{"compound": "BeAgAuGeO4", "space_group": "I-4", "method": "DFT (LDA)", "remark": "doubtful: it includes the strain energy of another functional's geometry", "ΔHf [eV per atom]": -1.34}
{"compound": "rhombohedral NaH3N3C3O3Cl", "space_group": "#160", "method": "DFT (PBEsol)", "remark": "without LO-TO splitting", "highest Γ-point phonon frequency [1/cm]": 3120}